Relaxed structures from a DFT study of the etch step (*C)2(*CH)CH + OH(g) → (*C)2(*CH)C• + H2O(g) (OH• taking H) on diamond(100)-(2×1), with one H on each dimer atom

They can include metastable forms and reference structures, such as a clean host or a free molecule. Learned potentials proposed many of the starting structures, and made any amorphous part.

A slab (C128H33O, net moment 1 μB), relaxed in r2SCAN+rVV10 with the first 64 atoms held:
162
Lattice="10.0616 0 0 0 10.0616 0 0 0 25" pbc="T T F"
H 0 0.053 6.001
H 2.515 0.054 6
H 5.031 0.055 6
H 7.546 0.054 6
H 0 2.539 6.028
H 2.516 2.54 6.028
H 5.031 2.541 6.029
H 7.546 2.54 6.028
H 0 5.085 6
H 2.516 5.085 6
H 5.031 5.085 6.001
H 7.546 5.085 6
H 0 7.57 6.028
H 2.517 7.57 6.029
H 5.031 7.57 6.028
H 7.544 7.57 6.029
C 0 0.473 7.012
C 2.515 0.473 7.011
C 5.031 0.474 7.012
C 7.546 0.473 7.011
C 0 2.096 7.029
C 2.515 2.097 7.029
C 5.031 2.097 7.03
C 7.546 2.097 7.029
C 0 5.504 7.012
C 2.515 5.504 7.012
C 5.031 5.504 7.012
C 7.546 5.504 7.012
C 0 7.127 7.03
C 2.516 7.127 7.03
C 5.031 7.127 7.029
C 7.546 7.127 7.03
C 1.258 0.11 7.818
C 3.773 0.11 7.818
C 6.288 0.11 7.818
C 8.804 0.11 7.818
C 1.258 2.446 7.843
C 3.773 2.446 7.844
C 6.289 2.446 7.844
C 8.804 2.446 7.843
C 1.258 5.141 7.818
C 3.773 5.141 7.819
C 6.288 5.141 7.819
C 8.804 5.141 7.818
C 1.258 7.477 7.843
C 3.774 7.477 7.843
C 6.288 7.477 7.843
C 8.804 7.477 7.843
C 1.258 3.808 8.638
C 3.773 3.808 8.638
C 6.289 3.808 8.638
C 8.804 3.808 8.638
C 1.258 8.839 8.638
C 3.773 8.839 8.638
C 6.288 8.839 8.638
C 8.804 8.839 8.638
C 1.258 1.258 8.823
C 3.773 1.258 8.823
C 6.288 1.258 8.823
C 8.804 1.258 8.823
C 1.258 6.289 8.823
C 3.773 6.289 8.824
C 6.288 6.289 8.824
C 8.804 6.289 8.823
C 0 3.808 9.563
C 2.515 3.808 9.563
C 5.031 3.808 9.563
C 7.547 3.808 9.563
C 0 8.84 9.564
C 2.516 8.84 9.563
C 5.031 8.839 9.563
C 7.546 8.839 9.563
C 0 1.261 9.675
C 2.515 1.261 9.675
C 5.031 1.261 9.675
C 7.546 1.261 9.674
C 0 6.29 9.675
C 2.516 6.29 9.675
C 5.031 6.289 9.675
C 7.546 6.289 9.674
C 0 2.556 10.456
C 2.515 2.556 10.456
C 5.031 2.555 10.456
C 7.546 2.555 10.456
C 0 7.587 10.456
C 2.515 7.587 10.456
C 5.03 7.587 10.455
C 7.547 7.588 10.455
C 0 0.009 10.568
C 2.515 0.009 10.568
C 5.031 0.009 10.568
C 7.547 0.009 10.568
C 0 5.038 10.569
C 2.516 5.038 10.569
C 5.031 5.038 10.569
C 7.546 5.038 10.569
C 1.258 2.558 11.308
C 3.773 2.557 11.308
C 6.289 2.557 11.307
C 8.804 2.557 11.308
C 1.258 7.589 11.307
C 3.774 7.587 11.306
C 6.288 7.584 11.303
C 8.803 7.587 11.306
C 1.258 0.009 11.494
C 3.774 0.009 11.494
C 6.289 0.009 11.492
C 8.804 0.009 11.494
C 1.258 5.039 11.494
C 3.773 5.038 11.495
C 6.289 5.037 11.494
C 8.804 5.038 11.495
C 1.258 1.371 12.289
C 3.774 1.371 12.289
C 6.289 1.371 12.288
C 8.803 1.371 12.289
C 1.258 3.706 12.313
C 3.774 3.705 12.313
C 6.289 3.704 12.313
C 8.803 3.705 12.313
C 1.258 6.402 12.288
C 3.774 6.402 12.288
C 6.289 6.4 12.287
C 8.803 6.402 12.288
C 1.258 8.738 12.312
C 3.775 8.74 12.312
C 6.289 8.74 12.306
C 8.802 8.741 12.313
C 0 1.72 13.102
C 2.516 1.72 13.102
C 5.031 1.717 13.105
C 7.546 1.717 13.105
C 0 3.343 13.119
C 2.516 3.343 13.119
C 5.031 3.34 13.12
C 7.546 3.341 13.12
C -0.001 6.753 13.101
C 2.516 6.753 13.102
C 5.032 6.755 13.101
C 7.545 6.755 13.101
C -0.001 8.376 13.118
C 2.516 8.376 13.118
C 5.035 8.378 13.111
C 7.542 8.378 13.111
H 2.517 1.28 14.104
H 5.04 1.271 14.102
H 7.538 1.271 14.103
H 10.06 1.28 14.104
H 0 3.761 14.13
H 2.516 3.761 14.13
H 5.032 3.759 14.131
H 7.546 3.759 14.131
H 2.516 6.313 14.103
H 5.033 6.316 14.104
H 7.544 6.317 14.104
H 10.06 6.313 14.104
H 2.518 8.796 14.128
H 5.066 8.816 14.12
H 7.512 8.816 14.121
H 10.059 8.796 14.128
O 6.329 9.586 15.725
H 6.301 8.746 16.208

A slab (C128H33O, net moment 1 μB), relaxed in r2SCAN+rVV10 with the first 64 atoms held:
162
Lattice="10.0616 0 0 0 10.0616 0 0 0 25" pbc="T T F"
H 0 0.053 6.001
H 2.515 0.054 6
H 5.031 0.055 6
H 7.546 0.054 6
H 0 2.539 6.028
H 2.516 2.54 6.028
H 5.031 2.541 6.029
H 7.546 2.54 6.028
H 0 5.085 6
H 2.516 5.085 6
H 5.031 5.085 6.001
H 7.546 5.085 6
H 0 7.57 6.028
H 2.517 7.57 6.029
H 5.031 7.57 6.028
H 7.544 7.57 6.029
C 0 0.473 7.012
C 2.515 0.473 7.011
C 5.031 0.474 7.012
C 7.546 0.473 7.011
C 0 2.096 7.029
C 2.515 2.097 7.029
C 5.031 2.097 7.03
C 7.546 2.097 7.029
C 0 5.504 7.012
C 2.515 5.504 7.012
C 5.031 5.504 7.012
C 7.546 5.504 7.012
C 0 7.127 7.03
C 2.516 7.127 7.03
C 5.031 7.127 7.029
C 7.546 7.127 7.03
C 1.258 0.11 7.818
C 3.773 0.11 7.818
C 6.288 0.11 7.818
C 8.804 0.11 7.818
C 1.258 2.446 7.843
C 3.773 2.446 7.844
C 6.289 2.446 7.844
C 8.804 2.446 7.843
C 1.258 5.141 7.818
C 3.773 5.141 7.819
C 6.288 5.141 7.819
C 8.804 5.141 7.818
C 1.258 7.477 7.843
C 3.774 7.477 7.843
C 6.288 7.477 7.843
C 8.804 7.477 7.843
C 1.258 3.808 8.638
C 3.773 3.808 8.638
C 6.289 3.808 8.638
C 8.804 3.808 8.638
C 1.258 8.839 8.638
C 3.773 8.839 8.638
C 6.288 8.839 8.638
C 8.804 8.839 8.638
C 1.258 1.258 8.823
C 3.773 1.258 8.823
C 6.288 1.258 8.823
C 8.804 1.258 8.823
C 1.258 6.289 8.823
C 3.773 6.289 8.824
C 6.288 6.289 8.824
C 8.804 6.289 8.823
C 0 3.808 9.563
C 2.515 3.808 9.563
C 5.031 3.808 9.563
C 7.546 3.808 9.563
C 0 8.84 9.563
C 2.516 8.84 9.563
C 5.031 8.84 9.563
C 7.546 8.84 9.563
C 0 1.261 9.675
C 2.515 1.261 9.675
C 5.031 1.261 9.675
C 7.546 1.261 9.675
C 0 6.291 9.675
C 2.515 6.292 9.675
C 5.031 6.291 9.675
C 7.546 6.29 9.674
C 0 2.556 10.457
C 2.515 2.556 10.457
C 5.031 2.556 10.457
C 7.546 2.556 10.457
C 0.002 7.588 10.456
C 2.516 7.587 10.457
C 5.028 7.588 10.456
C 7.546 7.586 10.456
C 0.001 0.009 10.569
C 2.515 0.008 10.569
C 5.03 0.009 10.569
C 7.546 0.009 10.569
C 0 5.038 10.569
C 2.515 5.039 10.569
C 5.03 5.038 10.569
C 7.546 5.038 10.569
C 1.258 2.558 11.309
C 3.773 2.558 11.309
C 6.288 2.558 11.308
C 8.804 2.558 11.308
C 1.259 7.589 11.309
C 3.772 7.589 11.309
C 6.286 7.583 11.304
C 8.806 7.583 11.304
C 1.258 0.009 11.495
C 3.773 0.009 11.495
C 6.288 0.013 11.494
C 8.804 0.013 11.493
C 1.258 5.039 11.495
C 3.773 5.039 11.495
C 6.288 5.037 11.495
C 8.805 5.037 11.495
C 1.257 1.371 12.29
C 3.774 1.371 12.29
C 6.289 1.373 12.289
C 8.804 1.373 12.289
C 1.258 3.706 12.314
C 3.773 3.706 12.314
C 6.288 3.706 12.314
C 8.804 3.706 12.314
C 1.258 6.402 12.289
C 3.772 6.402 12.289
C 6.285 6.398 12.289
C 8.807 6.398 12.289
C 1.258 8.738 12.313
C 3.773 8.738 12.313
C 6.287 8.75 12.319
C 8.805 8.749 12.319
C 7.546 8.347 13.036
C -0.001 1.721 13.104
C 2.515 1.721 13.103
C 5.031 1.721 13.104
C 7.546 1.72 13.105
C 0 3.343 13.12
C 2.515 3.344 13.12
C 5.031 3.343 13.121
C 7.546 3.343 13.12
C 0.001 6.752 13.103
C 2.515 6.752 13.103
C 5.03 6.752 13.103
C 7.546 6.756 13.1
C 0.002 8.374 13.125
C 2.515 8.375 13.121
C 5.028 8.374 13.125
H 2.515 1.281 14.106
H 5.037 1.28 14.106
H 7.547 1.283 14.106
H 10.056 1.28 14.106
H -0.001 3.761 14.132
H 2.515 3.762 14.132
H 5.031 3.761 14.132
H 7.546 3.76 14.132
H 0.001 6.309 14.105
H 2.515 6.311 14.105
H 5.03 6.31 14.105
H 7.546 6.332 14.11
H 0.002 8.792 14.135
H 2.516 8.794 14.131
H 5.029 8.792 14.135
H 7.528 9.101 14.868
O 7.511 9.509 15.759
H 7.552 8.762 16.362

A slab (C128H33O, net moment 1 μB), relaxed in r2SCAN+rVV10 with the first 64 atoms held:
162
Lattice="10.0616 0 0 0 10.0616 0 0 0 25" pbc="T T F"
H 0 0.053 6.001
H 2.515 0.054 6
H 5.031 0.055 6
H 7.546 0.054 6
H 0 2.539 6.028
H 2.516 2.54 6.028
H 5.031 2.541 6.029
H 7.546 2.54 6.028
H 0 5.085 6
H 2.516 5.085 6
H 5.031 5.085 6.001
H 7.546 5.085 6
H 0 7.57 6.028
H 2.517 7.57 6.029
H 5.031 7.57 6.028
H 7.544 7.57 6.029
C 0 0.473 7.012
C 2.515 0.473 7.011
C 5.031 0.474 7.012
C 7.546 0.473 7.011
C 0 2.096 7.029
C 2.515 2.097 7.029
C 5.031 2.097 7.03
C 7.546 2.097 7.029
C 0 5.504 7.012
C 2.515 5.504 7.012
C 5.031 5.504 7.012
C 7.546 5.504 7.012
C 0 7.127 7.03
C 2.516 7.127 7.03
C 5.031 7.127 7.029
C 7.546 7.127 7.03
C 1.258 0.11 7.818
C 3.773 0.11 7.818
C 6.288 0.11 7.818
C 8.804 0.11 7.818
C 1.258 2.446 7.843
C 3.773 2.446 7.844
C 6.289 2.446 7.844
C 8.804 2.446 7.843
C 1.258 5.141 7.818
C 3.773 5.141 7.819
C 6.288 5.141 7.819
C 8.804 5.141 7.818
C 1.258 7.477 7.843
C 3.774 7.477 7.843
C 6.288 7.477 7.843
C 8.804 7.477 7.843
C 1.258 3.808 8.638
C 3.773 3.808 8.638
C 6.289 3.808 8.638
C 8.804 3.808 8.638
C 1.258 8.839 8.638
C 3.773 8.839 8.638
C 6.288 8.839 8.638
C 8.804 8.839 8.638
C 1.258 1.258 8.823
C 3.773 1.258 8.823
C 6.288 1.258 8.823
C 8.804 1.258 8.823
C 1.258 6.289 8.823
C 3.773 6.289 8.824
C 6.288 6.289 8.824
C 8.804 6.289 8.823
C 0 3.808 9.563
C 2.515 3.808 9.563
C 5.031 3.808 9.563
C 7.546 3.808 9.563
C 0 8.84 9.563
C 2.516 8.84 9.563
C 5.031 8.84 9.563
C 7.546 8.84 9.563
C 0 1.261 9.675
C 2.515 1.261 9.675
C 5.031 1.261 9.675
C 7.546 1.262 9.675
C 0 6.291 9.675
C 2.515 6.292 9.675
C 5.031 6.291 9.675
C 7.546 6.29 9.674
C 0 2.556 10.457
C 2.515 2.556 10.457
C 5.031 2.556 10.457
C 7.546 2.556 10.457
C 0.002 7.588 10.456
C 2.515 7.586 10.457
C 5.028 7.588 10.456
C 7.546 7.586 10.455
C 0.001 0.009 10.569
C 2.515 0.008 10.569
C 5.03 0.009 10.569
C 7.546 0.009 10.568
C 0 5.038 10.569
C 2.515 5.039 10.569
C 5.03 5.038 10.569
C 7.546 5.038 10.569
C 1.258 2.558 11.309
C 3.773 2.558 11.309
C 6.288 2.558 11.308
C 8.804 2.558 11.308
C 1.259 7.589 11.309
C 3.772 7.589 11.309
C 6.287 7.583 11.304
C 8.806 7.583 11.304
C 1.258 0.01 11.495
C 3.773 0.01 11.495
C 6.288 0.013 11.493
C 8.804 0.013 11.493
C 1.258 5.039 11.495
C 3.773 5.039 11.495
C 6.288 5.037 11.495
C 8.805 5.037 11.495
C 1.257 1.371 12.29
C 3.774 1.371 12.29
C 6.289 1.374 12.289
C 8.804 1.374 12.289
C 1.258 3.706 12.314
C 3.773 3.706 12.314
C 6.289 3.706 12.314
C 8.804 3.706 12.314
C 1.258 6.402 12.289
C 3.773 6.402 12.289
C 6.285 6.398 12.289
C 8.808 6.398 12.289
C 1.258 8.738 12.313
C 3.773 8.738 12.314
C 6.287 8.75 12.318
C 8.806 8.75 12.318
C 7.547 8.347 13.035
C -0.001 1.72 13.105
C 2.515 1.721 13.104
C 5.032 1.721 13.104
C 7.546 1.72 13.105
C 0 3.343 13.121
C 2.515 3.344 13.12
C 5.031 3.343 13.121
C 7.546 3.343 13.12
C 0.001 6.752 13.103
C 2.515 6.752 13.103
C 5.03 6.751 13.103
C 7.546 6.756 13.1
C 0.003 8.374 13.125
C 2.515 8.375 13.121
C 5.028 8.374 13.125
H 2.515 1.281 14.106
H 5.038 1.279 14.106
H 7.546 1.283 14.106
H 10.054 1.279 14.106
H -0.001 3.761 14.132
H 2.515 3.762 14.132
H 5.031 3.761 14.132
H 7.546 3.76 14.132
H 0.001 6.309 14.105
H 2.516 6.311 14.105
H 5.03 6.309 14.104
H 7.547 6.333 14.11
H 0.001 8.793 14.135
H 2.515 8.795 14.131
H 5.029 8.792 14.135
H 7.548 9.096 14.829
O 7.546 9.504 15.722
H 7.565 8.754 16.322
